Q: What does PBEsol give for Sc on Ta's site at the 1/2⟨111⟩ edge dislocation in Ta (space group Im-3m) (Burgers vector 1/2⟨111⟩, line along ⟨112⟩, glide plane (110), one defect per 8.0 Å of line)?
A: The nearest-neighbor distance of Sc at the dislocation core is 2.88 Å, the q_Löwdin(Sc) at the dislocation core is 0.37 e, the core-centre distance of the minimum-energy site is 1.9 Å and the excess Voronoi volume of its most stable site in the clean dislocation core is 11.4 %.